DFT (r2SCAN) gives C$_{17}$H$_{9}$Cl$_{2}$NO$_{3}$Pb (space group P$\bar{1}$) a r2SCAN gap without the coupling of 1.75 eV.
DFT (r2SCAN) predicts that C$_{12}$H$_{34}$Cl$_{2}$N$_{4}$O$_{2}$P$_{2}$Pt (space group P$\bar{1}$) has a r2SCAN gap without the coupling of 4.51 eV.
DFT (r2SCAN) gives C18H17ClN2O2 (space group P-1) a r2SCAN gap without the coupling of 1.89 eV.
DFT (r2SCAN) predicts that FrTl2F7 (space group Cmmm) has a r2SCAN gap without the coupling of 2.60 eV.
DFT (r2SCAN) gives AsOCl (space group C2) a r2SCAN gap without the coupling of 3.66 eV.
DFT (r2SCAN) predicts that Sr$_{2}$LaF$_{7}$ (space group P3m1) has a r2SCAN gap without the coupling of 6.42 eV.
DFT (r2SCAN) predicts that Sn$_{2}$GeSe$_{3}$ (space group P3m1) has a r2SCAN gap without the coupling of 0.28 eV.
DFT (r2SCAN) gives CaAlNpO$_{6}$ (space group P$\bar{3}$1c) a r2SCAN gap without the coupling of 1.22 eV.